We ran CCSD(T)//ωB97X-D3(BJ) on dissociative electron ionisation of an isolated WF3 molecule into WF2⁺, atomic fluorine and 2 outgoing electrons (remark: not checked against measurements; a ground state's spin is unsure) and found that its thermochemical threshold energy at 0 K is 13.75 eV.

When an O vacancy with 2 H added, near the interface between amorphous SiO2 and the amorphous InGaZnO4 beneath it (model 2) (3.2 Å from interface 1 on the amorphous InGaZnO4 side) is calculated with r2SCAN (remark: one site in one model; the passivant doesn't stay bonded at the defect; the defect moves or rebonds away from this site; an unsure charge correction; its depth differs with its charge; not checked against measurements), the binding energy (positive if bound) relative to 2 free H atoms (Fermi level at the CBM of amorphous InGaZnO4) is 6.68 eV.

We ran r²SCAN+rVV10 on the reaction Al-O + H2O → Al-OH + H-O of one molecule with one Al-O bond in amorphous Al3O3N (at the bond with the lowest transition state found) (remark: barely checked against measurements; a learned potential made the glass; probably about 0.2 eV too low, to judge by coupled cluster on molecules; the search is unsure in glasses with a metal; the molecule may have easier ways to react; a higher saddle may lie on the way; includes the molecule's move from another atom, where it may react more easily) and found that its activation barrier (from the molecule's lowest state beside the bond) is 0.19 eV.

When a Ga atom (bonded to 5 O; 3.59 Å from the defect) at interstitial H (charge +1; as a hydroxyl; nearest metals Ga at 2.3 Å, Ga at 2.6 Å, Ga at 2.6 Å, Ga at 2.7 Å and Ga at 2.9 Å) in indium gallium oxide (amorphous, 1 In per 5 Ga) is calculated with r2SCAN (remark: not checked against measurements; a learned potential made the glass; without the cell's charged background, about 0.2 eV higher per unit of positive charge; with the core hole its sign may differ), the initial-state Ga 1s binding-energy shift (relative to its element's mean in the defect-free film) is 0.13 eV and the initial-state Ga 1s binding-energy shift (relative to the same atom without the defect) is 0.05 eV.

When the etch step (*N)2Si(OH)2 + H2O(g) → (*N)Si(OH)3 + *NH (H2O breaking the Si-N back bond; once the site has reacted with 1 H2O; the site also has a dative bond to *NH2) on beta-Si3N4 (0001) surface bearing 6.0 NH2 and 6.0 NH per nm² (A = 1.50 nm² per surface cell) is calculated with r²SCAN+rVV10, the zero-point correction to the activation barrier (from the adsorbed state) is -0.04 eV, the zero-point correction to the transition-state energy (relative to the separated reactants) is 0.05 eV and the zero-point correction to the adsorption energy before reaction is 0.09 eV.

We ran r²SCAN-D4//ωB97X-D3(BJ) on the gas-phase ion-pair formation e⁻ + SeCl(NMe2) → Se(NMe2)⁺ + Cl⁻ + e⁻ (remark: not checked against measurements) and found that its thermochemical threshold energy at 0 K is 6.78 eV.

We ran PBE0-D3(BJ)//ωB97X-D3(BJ) on the gas-phase dissociation MoCl4(OEt) → MoCl4 + OEt (remark: not checked against measurements; a structure keeps a stray imaginary mode) and found that its bond dissociation energy at 0 K is 2.16 eV.

We ran r²SCAN on HSE06 geometries on the arsenic-nitrogen pair (As_Si–N_i) in 4H-silicon carbide (4H polytype, charge +1, spin 1/2, on the quasi-cubic site of Si, about C1 symmetry, nucleus: Si with 4 C at 1.80 to 1.88 Å, 1.8 Å from the atom with the most spin) (remark: the isotropic part lacks core polarization) and found that its isotropic ²⁹Si hyperfine coupling a is 33.4 MHz and its axial ²⁹Si hyperfine coupling b (A∥ = a + 2b) is 1.31 MHz.

We ran rev-vdW-DF2 on the reaction HI* + O* → OH* + I* on Al-terminated γ-TiAl(110) (remark: this method missed its lab check) and found that its activation barrier from the separately adsorbed reactants is 0.11 eV.

When an isolated Ta adatom on the bare AlN(10-10) surface is calculated with r²SCAN+rVV10, the distance to the nearest N atom (at its lowest site) is 1.90 Å, the height above the clean surface's outermost atom (at its lowest site) is 1.43 Å, the Bader charge (at its lowest site) is 0.50 e and the magnitude of its Hirshfeld spin moment (at its lowest site) is 0.73 μB.

We ran r2SCAN on interstitial H in amorphous In-Ga oxide (In:Ga = 3:1) (charge -1, with H bonded to In at 1.89 Å, In at 2.04 Å, and 2.52 Å from the nearest O) (remark: a learned potential made the glass; this method's wavenumbers just missed their lab check) and found that its highest harmonic wavenumber of H is 1410 cm-1 and its Bader charge of H is -0.46 e.

When Zr(MeCp)2Me(OMe) adsorbed on bare Cu(111) (coverage 0.67 per nm², intact) is calculated with r²SCAN+rVV10, the deformation energy of the surface is 0.03 eV, the deformation energy of the adsorbate is 0.13 eV, the interaction energy of the deformed adsorbate and surface is -1.36 eV and the nonlocal dispersion term of the adsorption energy is -0.76 eV.

We ran rev-vdW-DF2 on the surface step CHCHCHCHC* + O* → CCHCHCHC* + OH* on the (10-11) face of ruthenium (remark: this method missed its lab check) and found that its activation barrier from the separately adsorbed reactants is 1.31 eV.

We ran PBEsol on Pca2_1 HfO2:(Y,Si) with 12.5% Y and 6.25% Si on the cation sublattice and 3.12% charge-compensating V_O on the O sublattice (unstressed, disorder represented by a single Hf26Y4Si2O62 quasirandom cell) (remark: not checked against measurements; the polar phase is strongly distorted) and found that its Hill bulk modulus is 151 GPa and its Hill shear modulus is 78 GPa.

When scission of surface-bound CH3NH into surface-bound CH3 and NH on the Al/Co termination of CoAl(110) is calculated with harmonic transition-state theory on optB88-vdW//rev-vdW-DF2 (remark: the same calculation in rev-vdW-DF2 missed its lab check on barriers), the log10 of the forward rate constant in s⁻¹ (200 °C) is -0.1, the log10 of the forward rate constant in s⁻¹ (300 °C) is 2.2, the log10 of the forward rate constant in s⁻¹ (400 °C) is 3.8 and the log10 of the backward rate constant in s⁻¹ (300 °C, per site at unit coverages) is -3.8.

When the reaction SiH4(g) → SiH3* + H* (dissociative adsorption) at the two atoms of one dimer (bare Si and bare Si) on otherwise H-terminated Si(001)-(2×1) (lateral cell area of 2.36 nm²) is calculated with rev-vdW-DF2//r²SCAN+rVV10 (remark: not checked against measurements), the adsorption energy before reaction (negative if bound) is -0.29 eV and the reaction energy (from the separated reactants to the product) is -2.15 eV.

When the 180° domain wall on (21-30) in wurtzite BN (an IDB* with a kink every 2½ cells, whose step moves those kinks) is calculated with HSE06 on r²SCAN+rVV10 geometries (remark: not checked against measurements), the wall energy is 930.6 mJ/m² and the barrier for the whole wall to move one step is 660.9 mJ/m².

When an aluminum-site vacancy in CaAl4 (I4/mmm) (Al site, Wyckoff 4e) is calculated with LAK + defect scattering theory (remark: not checked against measurements), the residual resistivity in the dilute limit (averaged over directions) is 18.3 μΩ cm per at.%.

When an O atom (bonded to 1 Ga and 2 Zn at 1.80 to 1.93 Å) (the 2nd highest in coupling of 3 such) in gallium zinc oxide (amorphous, 2 Ga per 1 Zn) (sample 2, generated by quenching, no defect introduced) is calculated with r2SCAN (remark: such values missed their lab check; a learned potential made the glass), the quadrupole coupling C_Q of ¹⁷O is 5.58 MHz and the field-gradient asymmetry η is 0.41.

We ran PBE0-D3(BJ)//ωB97X-D3(BJ) on the gas-phase dissociative ionization e⁻ + SiHMeCl2 → SiHMeCl + Cl⁺ + 2 e⁻ (remark: not checked against measurements) and found that its thermochemical threshold energy at 0 K is 17.71 eV.

We ran r²SCAN-D4//ωB97X-D3(BJ) on the TiCl3⁻ + CF3 channel of dissociative attachment to Ti(CF3)Cl3 in the gas phase (remark: not checked against measurements) and found that its thermochemical threshold energy at 0 K is 0.27 eV.

We ran RPBE on r²SCAN+rVV10 geometries on Au adatom on a free-standing 1T-TiS2 monolayer with a nearest-neighbour S divacancy across the layer, one vacancy in the top and one in the bottom face (remark: not checked against measurements; the empty opening is metastable; leaving the opening costs more) and found that its barrier to pass through the sheet from where it lands is 1.49 eV.

We ran r2SCAN on Cu on Ga's site near the interface of amorphous Al2O3 on amorphous InGaZnO4 (1.9 Å into the amorphous InGaZnO4 from interface 1) (remark: one site in one model; one charge is only metastable; the glass itself may hold the carrier; includes a wider rearrangement of the stack; its depth differs with its charge; the same calculation in HSE06 missed its lab check) and found that its transition level above valence band of amorphous InGaZnO4 (+1/0) is -0.35 eV.

When non-resonant production of the fragment ion pair Cd⁺ + OH⁻ by electron impact on gaseous Cd(OH) is calculated with CCSD(T)//ωB97X-D3(BJ) (remark: not checked against measurements), the thermochemical threshold energy at 0 K is 8.49 eV.

We ran ωB97M-V//ωB97X-D3(BJ) on the gas-phase dissociative electron attachment e⁻ + RuOI → RuO⁻ + I (remark: not checked against measurements; a ground state's spin is unsure) and found that its thermochemical threshold energy at 0 K is 1.14 eV.

When the reaction BuPO3H2 → C4H10O3P* + H* (by C-H scission; BuPO3H2 = butylphosphonic acid) on clean C54-TiSi2(001) (slab cell with a surface area of 1.57 nm²) is calculated with optB88-vdW//r²SCAN+rVV10 (remark: not checked against measurements; other bonds change too; the slab has a lower form), the reaction energy (from the separated reactants to the adsorbed products) is -1.34 eV.

We ran ωB97M-V/C-PCM//B3LYP-D4 on the Si-N bond-breaking reaction in wet etching of silicon nitride by aqueous F⁻ (cluster model Si(NHSiH3)2(OH)-NHSiH3) (3 added explicit waters, c(etchant) = 1 mol/L, along the associative path) (remark: this method missed its lab check; ωB97M-V's Si-N barriers are far below those from measured etch rates) and found that its Gibbs energy barrier at 25 °C (largest rise from the reactants or any minimum reached first) is 64.8 kJ/mol and its log10 of the Eyring rate per bond in s⁻¹ (25 °C, 1 mol/L of etchant) is 1.4.

When vanadium on W's site beside a vacancy of Se in free-standing monolayer 2H-WSe2 is calculated with r²SCAN+rVV10 (remark: a lower bound, as the guest's own compounds aren't counted; not checked against measurements), the formation energy when neutral (W-rich, with V from bcc V) is 1.77 eV and the formation energy when neutral (Se-rich, with V from bcc V) is 0.95 eV.

We ran rev-vdW-DF2 on atomic Mo on the Si-terminated MoSi2(112) surface (tetragonal phase) and found that its shortest bond from adsorbate Mo to surface Si is 2.47 Å and its shortest bond from adsorbate Mo to surface Mo is 3.20 Å.

When F on As's site in zinc-blende InAs (F-43m) is calculated with r²SCAN+rVV10 with HSE06 band edges (remark: a charge may not be stable; a further charge may be stable; this method missed its lab check), the lowest stable charge is 0.00 e.

We ran harmonic transition-state theory on RPBE//rev-vdW-DF2 on C2H4* → 2 CH2* on Mo(321) and found that its log10 of the forward rate constant in s⁻¹ (200 °C) is 6.0, its log10 of the forward rate constant in s⁻¹ (300 °C) is 7.4, its log10 of the forward rate constant in s⁻¹ (400 °C) is 8.4, its log10 of the backward rate constant in s⁻¹ (300 °C, per site at unit coverages) is 4.0 and its log10 of the reaction probability per collision from the gas (300 °C) is -2.6.

When gaseous HfMe2 (name: dimethylhafnium) is calculated with r²SCAN-D4//ωB97X-D3(BJ) (remark: not checked against measurements), the anion vertical detachment energy is 0.50 eV.